{"formula": "TlPbF3 (thallium lead fluoride)", "sg": "Pnma, #62", "xc": "HSE06 with spin-orbit coupling", "computed VBM–CBM gap [eV]": 3.47}
{"formula": "Ba4PtTe (barium platinum telluride)", "sg": "R-3m, #166", "xc": "r2SCAN+rVV10", "volume [A^3/atom]": 48.8}
{"formula": "Bi2Nb3Te5 (bismuth niobium telluride)", "sg": "R3m, #160", "xc": "r2SCAN+rVV10", "G [GPa]": 66, "tensile modulus [GPa]": 161}
{"formula": "Ge2As2S7", "sg": "Pba2, #32", "xc": "r2SCAN", "mass per unit volume [g/cc]": 2.27, "E_coh [eV/atom]": 3.39}
{"formula": "Pb2PoTe", "sg": "Fd-3m, #227", "xc": "r2SCAN+rVV10", "G [GPa]": 26, "tensile modulus [GPa]": 66}
{"formula": "ZrNb2Ge6 (zirconium niobium germanide)", "sg": "C222, #21", "xc": "r2SCAN", "formation enthalpy [eV/atom]": -0.40}
{"formula": "Y4ZrIr2 intermetallic", "sg": "C2/c, #15", "xc": "r2SCAN", "G [GPa]": 24, "tensile modulus [GPa]": 65}
{"formula": "Y2SnSe2 (yttrium tin selenide)", "sg": "P4/nmm, #129", "xc": "r2SCAN", "hyperbolic window width ΔE [eV]": 0.28, "metric chroma (C*)": 9, "lightness L*": 65, "a*": -3, "b* value": 8, "smallest principal value of ħω_p [eV]": 0.72}